Computed values

Calculations on C<sub>2</sub>Sr in Immm, orthorhombic with r2SCAN meta-GGA yield a C–C nearest-neighbor distance of 1.25 angstrom and a nearest-neighbour Sr–C distance of 2.79 angstrom. Calculations on MnIr2 in Pnma with r2SCAN meta-GGA yield a net spin moment of 0.0 Bohr magnetons per atom.